Calculated properties

rev-vdW-DF2 predicts that NH adlayer on Al-terminated D0_23 ZrAl3(110) (1.47 nm² surface supercell) (remark: not checked against measurements) has a mean formation energy per adsorbate (0.7 per nm², against NH3(g) and H2(g)) of -1.07 eV, a mean formation energy per adsorbate (2.0 per nm², against NH3(g) and H2(g)) of -1.06 eV, a mean formation energy per adsorbate (4.1 per nm², against NH3(g) and H2(g)) of -1.02 eV, a mean formation energy per adsorbate (6.1 per nm², against NH3(g) and H2(g)) of -0.98 eV, a mean formation energy per adsorbate (8.2 per nm², against NH3(g) and H2(g)) of -0.95 eV and a mean formation energy per adsorbate (10.2 per nm², against NH3(g) and H2(g)) of -0.91 eV.